First-principles data

With HSE06, we obtain for Cd on Ga's site next to Sc on Ga's site in wurtzite GaN (P63mc) (charge 0, spin 1/2, about Cs symmetry, nucleus: Cd with 4 N at 2.14 to 2.28 Å, part of the defect, 2.28 Å from the atom with the most spin) (remark: the isotropic part lacks core polarization) a smallest-magnitude principal value of the ¹¹¹Cd hyperfine tensor of 339 MHz, an intermediate-magnitude principal value of the ¹¹¹Cd hyperfine tensor of 483 MHz and a principal component of the ¹¹¹Cd A tensor largest in absolute value of 483 MHz.

Calculations on Cu on Hf's site at the I2 stacking fault on (0001) in Hf (P63/mmc) with r2SCAN (remark: this method missed its lab check) yield a Δγ per 1% of sites (dilute random solution estimate) of -12.7 mJ/m².

With ωB97M-V/SMD//B3LYP-D4, we obtain for TS3 of NH2O⁻ attack on the Si-Si bond of the silicon cluster model SiHF2-SiH3 in aqueous solution (3 further explicit waters, etchant at 1 mol/L, associative path; at this point: H transfer) a WBI of the Si–Si bond to the leaving group of 0.81, an intrinsic atomic orbital partial charge on the central silicon atom of 1.33 e and an IAO partial charge of the leaving silicon atom of 0.18 e.

With r2SCAN+rVV10, we obtain for the band of the symmetric In-O stretch of OH bonded to In and Zr (mixed with the Zr-O stretch of OH bonded to In and Zr; antisymmetric Zn-O stretch of O bonded to two Zn and Zr; one mode per cell) at the reacting site after the step O-ZrCl3* + H2O → O-ZrCl2(OH)* + HCl (earlier: ZrCl4 binds at O-H and loses Cl as HCl) on a-InGaZnO4 (6.9 OH/nm²) (in-plane cell area of 1.2 nm²) (remark: one small patch, and a learned potential made the glass; other bonds also changed, which the equation doesn't show; the product may have lower forms) a bond length averaged over the stretching bonds of 2.201 Å and a longitudinal Cartesian force constant between the bonded atoms of 4.5 eV/Å².